Si(100)-2×1:H, with a single H on every dimer atom, reaction hexyne → C6H10* (in which the surface's Si-Si bond parts; hexyne = 3-hexyne), cell footprint 1.18 nm² / r2SCAN+rVV10 / length of the new C-Si bond in the product (shorter of two): 1.89 Å / length of the new C-Si bond in the product (longer of two): 1.89 Å
reaction of the HF₂⁻ ion with Si(GeH₃)F₂-H (a cluster model of SiGe) in water that breaks the Si-H bond, 3 additional explicit water molecules, 1 M etchant, associative mechanism / ωB97M-V/SMD//B3LYP-D4 (remark: this method missed its lab check) / contribution of the gas-phase electronic energy to Δ‡G at T = 25 °C: 87.1 kJ/mol / solvation part of ΔG_act (continuum model, T = 25 °C): -51.1 kJ/mol / contribution of the zero-point energy change to the free energy of activation at 25 °C: -8.4 kJ/mol / thermal enthalpy contribution to the Gibbs free energy of activation at 25 °C: -1.9 kJ/mol / entropy term (-TΔS) of the free energy barrier at 25 °C: 3.0 kJ/mol
(101) surface of α-cristobalite SiO₂ with 4.9 Q³ silanols/nm², band of the bend of OH bonded to Si (mixed with the motion of the slab's own bonds; the 2nd highest in wavenumber of 3 such; one mode per cell) at the reacting site before the step Hf-O-H* + HfCl4 → Hf-O-HfCl3* + HCl (earlier: HfCl4 binds at O-H and loses Cl as HCl, then H2O replaces the grafted group's Cl with OH, releasing HCl (three times)), cell covering 1.6 square nanometres / DFT-PBEsol (remark: such values missed their lab check in r2SCAN+rVV10) / harmonic vibrational wavenumber ν̃: 991 cm⁻¹
surface-bound AlH₂(CH₃) on aluminum-terminated θ-CuAl₂(001) / rev-vdW-DF2 / nearest-neighbour distance from adsorbate Al to surface Al: 2.61 Å / shortest H-Al distance (adsorbate H, surface Al): 1.77 Å / intramolecular Al–C bond length of the adsorbed species: 1.96 Å / intramolecular C–H bond length of the adsorbed species: 1.10 Å / r_max(Al–H), adsorbate-internal bonds: 1.75 Å
an isolated pair of neutral He and Ru atoms, lowest electronic state found, head-on collision, by centre-of-mass energy / scalar-relativistic PBE0 (remark: not checked against measurements) / distance of closest approach at 1 eV: 1.699 Å / distance of closest approach at 3 eV: 1.336 Å / distance of closest approach at 10 eV: 1.086 Å / distance of closest approach at 30 eV: 0.863 Å / distance of closest approach at 100 eV: 0.626 Å / distance of closest approach at 300 eV: 0.4413 Å
amorphous HfO2 with 6.7 OH per nm², reaction HfCl4 → HfCl3* + Cl* at a full inhibitor layer of (dimethylamino)trimethylsilane (bound by SiMe3(NMe2) + H* → SiC3H9* + C2H7N; 2.5 per nm²), less one molecule per cell,, 1.19 nm² cell / rev-vdW-DF2//r2SCAN+rVV10 (remark: not checked against measurements; an unconfirmed saddle; one patch of a glass that a learned potential made) / TS energy relative to separated reactants: -1.20 eV / energy barrier with respect to the adsorbed state: 0.86 eV / ΔE‡ shift of the TS level by the inhibitor (inhibited − uninhibited, best site on each): 0.56 eV
beta-gallium oxide (C2/m, No. 12), Cl(O)-N(O) complex, lowest-energy structure taken separately for each charge / DD-r2SCAN (remark: the pair may not be bound; not checked against measurements) / minimum principal component of the elastic dipole tensor, charge state +2, Fermi level at the valence band maximum (positive for expansion): 12.0 eV / second-largest principal value of the elastic dipole tensor Pij at q = +2 with the Fermi level at the valence band edge (positive sign for expansion): 18.7 eV / largest principal value of the elastic dipole tensor in charge state +2 with the Fermi level at the VBM (positive for lattice expansion): 20.6 eV
dinickel silicide (Pnma, No. 62) / r2SCAN+rVV10 on rescaled r2SCAN geometries / enthalpy of formation: -0.55 eV/atom [measured: formation enthalpy = -33.5 kcal/mol (298 K, listed as formation energy)]
ionizing electron–GeCl₃(NCO) collision in the gas phase that yields the GeCl₃ cation, a neutral NCO fragment and 2 free electrons / ωB97M-V//ωB97X-D3(BJ) (remark: not checked against measurements) / reaction threshold energy from thermochemistry at 0 K: 12.34 eV
unmodified ruthenium (0001), ordered monolayer of the carboxylic acid C5H10O2 (R-COOH → RCOO* + ½ H2, R = butyl), packing density 4.54 molecules/nm², 2 per supercell / optB88-vdW on rev-vdW-DF2 geometries (remark: not checked against measurements; noisy by about 0.05 eV) / work function of the bare surface: 5.32 eV
Ni substituting for one Co atom at a depth of 3.8 Å in Si-terminated CoSi₂(111) / rev-vdW-DF2 (remark: this method missed its lab check on pure metals; the thin clean slab is slightly more stable with its upper planes slid) / substitution energy (Ni taken from ferromagnetic solid Ni, Co returned to ferromagnetic solid Co): 0.02 eV
bare non-crystalline InGaZnO₄, surface Zn atom (bonded to 3 O, and to Br of the adsorbate; 1.5 Å below the adsorbate-free surface's top heavy atom; one of 2 alike) beside reacted HBr (split into Br (on Zn) and H (on O)), adsorption density 0.86 nm⁻² / HSE06 ΔSCF on r2SCAN+rVV10 geometries (remark: its lab check passed, but had no case like this; one small patch, and a learned potential made the glass; its calibration, in a metal, may not carry over; other products may be lower) / Zn 2p3/2 core ionization energy (relative to the vacuum level of the surface with no adsorbate, calibrated using one experimental peak): 1027.60 eV